First-principles data

Formula & Space group & System & Functional & Wave-like tunneling fraction of the lattice thermal conductivity at 300 K from the Boltzmann transport equation in r2SCAN with the mass of one element altered [%] & Four-phonon contribution to the total scattering rate of heat-carrying phonons at 300 K with one element's mass modified (BTE, r2SCAN) [%] & Phonon mean free path at 50% cumulative lattice thermal conductivity at 300 K (BTE, r2SCAN, one element's mass changed) [nm] & r2SCAN phonon thermal conductivity in the a direction at 300 K from Boltzmann transport theory with one element's mass artificially altered [W m⁻¹ K⁻¹] & κ_l,b (300 K, BTE, r2SCAN, mass substitution on one element) [W m⁻¹ K⁻¹] & Phonon thermal conductivity in the c direction at 300 K from the BTE with r2SCAN force constants and one element assigned a different mass [W m⁻¹ K⁻¹] \\
\hline
cubic pyrochlore yttrium pyrogermanate & - & temperature: 300, mass of: Y, mass: 27.0 & Boltzmann equation in r²SCAN, with Y's mass set to 27 & 8.37 & 3.0 & 37.5 & 8.41 & 8.41 & 8.41 \\
TlIn3P4 & No. 215 & temperature: 300, mass of: Tl, mass: 114.8 & Boltzmann equation in r²SCAN+rVV10, with Tl's mass set to 114.8 & 0.62 & 34.5 & 406.8 & 33.91 & 33.91 & 33.91 \\
Al2GeTe & I-42d & temperature: 300, mass of: Ge, mass: 127.6 & Boltzmann equation in r²SCAN+rVV10, with Ge's mass set to 127.6 & 0.80 & 9.8 & 296.9 & 21.75 & 21.75 & 20.19 \\
aluminum nitride & - & temperature: 300, grain: 20, mass of: N, mass: 86.6 & Boltzmann equation in r²SCAN+rVV10, with N's mass set to 86.6 & 0.03 & 2.5 & 384.1 & 183.88 & 183.88 & 177.54 \\
BeGaBO4 & No. 82 & temperature: 300, mass of: Ga, mass: 12.0 & Boltzmann equation in r²SCAN, with Ga's mass set to 12 & 0.18 & 1.8 & 134.9 & 83.70 & 83.70 & 81.86 \\
GaP3N6 & No. 43 & temperature: 300, mass of: Ga, mass: 31.0 & Boltzmann equation in r²SCAN, with Ga's mass set to 31 & 2.41 & 4.3 & 144.1 & 26.49 & 20.18 & 35.40 \\
zinc blende GeSi & No. 216 & temperature: 300, mass of: Si, mass: 72.6 & Boltzmann equation in r²SCAN, with Si's mass set to 72.6 & 0.49 & 7.4 & 305.1 & 79.64 & 79.64 & 79.64 \\
BaTaNbSe4 & Pbcm & temperature: 300, mass of: Ba, mass: 226.0 & Boltzmann equation in r²SCAN, with Ba's mass set to 226 & 1.83 & 4.0 & 51.4 & 4.02 & 1.83 & 3.49 \\
HgZnSe2 & No. 33 & temperature: 300, mass of: Hg, mass: 65.4 & Boltzmann equation in r²SCAN, with Hg's mass set to 65.4 & 11.00 & 28.0 & 23.4 & 1.53 & 1.73 & 1.70 \\
aluminum antimonide & - & temperature: 300, mass of: Sb, mass: 209.0 & Boltzmann equation in r²SCAN+rVV10, with Sb's mass set to 209 & 0.51 & 20.6 & 314.2 & 45.58 & 45.58 & 45.58 \\
cooperite (platinum(II) sulfide) & - & temperature: 300, mass of: S, mass: 79.0 & Boltzmann equation in r²SCAN, with S's mass set to 79 & 0.12 & 7.4 & 227.2 & 53.77 & 53.77 & 50.87 \\
delafossite CuAlO2 & R-3m & temperature: 300, mass of: Cu, mass: 197.0 & Boltzmann equation in r²SCAN, with Cu's mass set to 197 & 0.25 & 9.7 & 118.9 & 54.34 & 54.34 & 74.93 \\